When In_Al near the a-Al2O3/a-InGa3Zn2O8 interface (5.2 Å into the amorphous Al2O3 from interface 1, at a site bonded to 6 O) is calculated with HISS (remark: one site in one model; shallow levels aren't counted; a stable charge may be missing), the stable charge state across the a-InGa3Zn2O8 band gap is 0.00 e.